Au2 Mg3 Zn2 (Cmmm) by r2SCAN -> mean net atomic charge of Mg from Bader analysis 1.58 e, mean net atomic charge of Au from Bader analysis -1.70 e, mean net atomic charge of Zn from Bader analysis -0.67 e
Sb3SCl7 (Cm) by r2SCAN+rVV10 -> mean net atomic charge of Sb from Bader analysis 1.59 e, mean net atomic charge of S from Bader analysis -0.80 e, mean net atomic charge of Cl from Bader analysis -0.57 e